Calculated properties

| Formula | Space group | Case | Theory | Remark | Formation energy [eV per atom] | experiment |
|---|---|---|---|---|---|---|
| rhombohedral KHI₂ | R3̄m, No. 166 | - | PET-OMat-S+D3(BJ) (machine-learned potential) | - | -0.94 | - |
| orthorhombic TaRh₂ | Cmmm, No. 65 | - | SevenNet-0 (machine-learned potential) | - | -0.55 | - |
| tetragonal TaS₂ | P4₂/mnm, No. 136 | - | optB86b-vdW | doubtful: it includes the strain energy of another functional's geometry | -1.04 | TaS2 (phase not stated): formation enthalpy = -84.6 kcal/mol (298 K) |
| CoPtCuAl5 | P4mm | - | r2SCAN | - | -0.44 | - |
| tetragonal MgCu₈ | I4/mmm, No. 139 | - | PBEsol | - | -0.01 | - |
| rhombohedral In₅N₂As₂Sb | R3m, No. 160 | - | PBEsol | - | 0.15 | - |
| trigonal WReS₂Te₂ | P3̄m1, No. 164 | - | LDA | doubtful: it includes the strain energy of another functional's geometry | -0.36 | - |
| orthorhombic CuIrNi₂Al₄ | Pmm2, No. 25 | - | r2SCAN | - | -0.67 | - |
| cubic SrPb₃Po₄ | Pm3̄m, No. 221 | - | PET-MAD-S 1.6 (machine-learned potential) | - | -0.65 | - |
| triclinic In₃TeSeS₂ | P1̄, No. 2 | P1̄ atomic arrangement with 60% mixed pairs | r2SCAN | - | -0.58 | - |
| cubic NiLiAs | F4̄3m, No. 216 | - | HSE06 | - | -0.39 | - |
| cubic MgMnAu₂ | Fm3̄m, No. 225 | - | TM | - | -0.26 | - |
| Sn2GeC5 | Imm2 | - | rMS-RPBEl | doubtful: it includes the strain energy of another functional's geometry | 1.03 | - |
| orthorhombic Hf₃NbMn₄ | Pmmm, No. 47 | - | PBEsol | - | -0.17 | - |
| ZrPd5Ga | P4/mmm | - | MACE-MPA-0 (machine-learned potential) | - | -0.70 | - |
| tetragonal SrNiMnGe₂ | I4̄m2, No. 119 | - | PBEsol | - | -0.42 | - |
| cubic ZrFeRhTl | F4̄3m, No. 216 | - | MACE-MPA-0 (machine-learned potential) | - | -0.16 | - |
| cubic Sc₃InO | Pm3̄m, No. 221 | - | r2SCAN | - | -1.64 | - |
| Mo2Ru7Co3 | Pm | - | PBEsol | - | 0.02 | - |
| TaTi3C2Si2 | Pmm2 | - | rSCAN | doubtful: it includes the strain energy of another functional's geometry | -0.38 | - |
| tetragonal Cs₂CdF₄ | I4/mmm, No. 139 | - | HSE06 | - | -2.62 | - |
| orthorhombic Pt₃CuNi₄ | Pmm2, No. 25 | - | MACE-MPA-0 (machine-learned potential) | - | -0.05 | - |
| Ti4Si2CN | P-3m1 | - | MACE-MPA-0 (machine-learned potential) | - | -1.05 | - |
| trigonal Nb₆C₅As | P3̄1m, No. 162 | - | r2SCAN | - | -0.40 | - |
| cubic VCu₇ | Fm3̄m, No. 225 | - | PBEsol | - | 0.15 | - |
| tetragonal SrMgTi₂N₄ | P4mm, No. 99 | - | WC | doubtful: it includes the strain energy of another functional's geometry | -1.53 | - |
| rhombohedral Al₈As₃Sb₅ | R3m, No. 160 | R3m atomic arrangement with 25% mixed pairs | MACE-MPA-0 (machine-learned potential) | - | -0.25 | - |
| YScSb | I4/mmm | - | PBEsol | - | -0.91 | - |
| tetragonal Cs₂Sr₂PAs | P4mm, No. 99 | - | WC | doubtful: it includes the strain energy of another functional's geometry | -0.79 | - |
| rhombohedral Ta₅Al₂C₃ | R3̄m, No. 166 | - | r2SCAN | - | -0.65 | - |
| orthorhombic Sr₄AuCd₃ | Pmm2, No. 25 | - | SevenNet-0 (machine-learned potential) | - | -0.44 | - |
| V3Zn2 | I4/mmm | - | PBEsol | - | -0.02 | - |